formula; case; theory; remark; energy relative to the wurtzite film [meV per formula unit]
GaN in the flat-layer P6_3/mmc-type hexagonal structure (planarity imposed), with Ca on 16.7% and Ti on 16.7% of cation sites; film constrained in plane to the (0001) net of the wurtzite phase, equibiaxial strain +2%, alloy modeled by one Ga32Ca8Ti8N48 SQS; r2SCAN; not checked against measurements; 291.8